When Hf2WTiO8 [Cmm2] is calculated with PBEsol, the formation enthalpy is -2.9 eV/atom.
We ran r2SCAN on a neutral F interstitial in GdSF [P4/nmm] (24-atom cell) (remark: doubtful: the cell isn't fully relaxed) and found that its total spin moment m_s of the cell is 57 μ_B and its largest local spin magnetic moment μ_spin is 6.993 μ_B.
When ZrRuCo2B [P4/mmm] is calculated with r2SCAN+rVV10, the D(E) averaged from about 0.4 eV below to about 0.4 eV above E_F is 0.369 states/eV per atom, the spin polarization near the Fermi level is -38.24 % and the largest local spin magnetic moment μ_spin is 0.760 μ_B.
When I incorporated on the Se sublattice (ISe) (next to 1 Rh and 2 Sb) in a sheet of RhSbSe4 (substituted fraction x = 1/24) is calculated with HSE06 (remark: doubtful: it includes the strain energy of another functional's geometry), the substitutional energy is 0.5 eV.
We ran HISS on the (101) face of Hg2SiTe4 [I-42m] (16.7 Å thick film) and found that its computed direct band gap is 2.070 eV.
When In7P4As3 [R3m] is calculated with HSE06, the computed width of the largest electronic gap close to E_F is 0.807 eV and the computed energy separation between the highest filled and lowest empty states is 0.807 eV.
We ran SCAN+rVV10 on a neutral Se vacancy (VSe) in NpOSe [P4/nmm] (simulation box of 24 atoms) (remark: doubtful) and found that its D(E) averaged from about 0.4 eV below to about 0.4 eV above E_F is 1.889 states/eV per atom and its spin polarization near the Fermi level is 99.99 %.
We ran LDA on Ag3AuCu2Ga4 [Amm2] and found that its D(E) averaged from about 0.4 eV below to about 0.4 eV above E_F is 0.294 states/eV per atom.